Rb2PtP2 (Cmcm), element: Rb
functional: r²SCAN+rVV10, harmonic
1D u_rms(Rb) at 298 K (r2SCAN+rVV10): 0.155 angstrom